Computed values

* CaAuZn2 [Cmcm]: DFT-PBEsol (remark: without LO-TO splitting) top zone-centre optical mode 213 1/cm
* Mg8LaSb6 [R-3, rhombohedral]: hybrid DFT (HSE06) DOS near EF (about ±0.4 eV) 0.196 states/eV per atom
* NaSbS2, (001)-oriented film, ca. 11 Å thick, outermost sodium exchanged for thallium: DFT-PBEsol average nearest-neighbor distance 2.577 Å, thickness between the outermost atoms 10.60 Å, distance from a substituted site to the nearest host atom in the film 3.009 Å
* Ba2TaRuO6 [Cmmm], F substituting for O (next to 2 Ru), 1 in 18: DFT-PBEsol (remark: doubtful: it relaxed to a cell whose proportions differ from the given one's by over 8%) substitution energy E_sub -0.24 eV
* Mn3Fe2Pd2Ni3 [P4mm], Zn substituting for Mn (site 2 of 3), 16.7% Zn: DFT-PBEsol DOS near EF (about ±0.4 eV) 0.789 states/eV per atom, spin polarisation near the Fermi level -29.23 %, total spin magnetic moment of the cell 34.13 μB, largest on-site spin moment 3.528 μB
* SrAg5In, (100)-oriented film, thickness: approx. 7 Å: DFT (r2SCAN) work function φ 3.99 eV
* Ba2ZnSi3 [Fmmm, orthorhombic], substitutional copper impurity at the zinc site, 1 out of 4: MACE-MPA-0 (machine-learned potential) substitution energy E_sub -0.04 eV
* RhNiCuZn [F-43m, cubic], (110) face, t_film = 4.1 Å: DFT (r2SCAN) total magnetic moment per atom 0.27 Bohr magnetons per atom
* Hf2Co3Al [P6_3/mmc, hexagonal]: SevenNet-l3i5 (machine-learned potential) atomic volume 14.2 Å³ per atom
* TiV5 [Cmmm], (100) surface, 4.3 Å film: TM DOS near EF (about ±0.2 eV) 1.183 states/eV per atom
* CdI2-type CaI2, freestanding sheet, number of layers: 2: DFT (LDA) IP 6.89 eV
* Sc2IrO6 [P4_2/mnm, tetragonal], (001) face, t_film = 18.7 Å: DFT-PBEsol surface energy per unit area 1.46 J/m2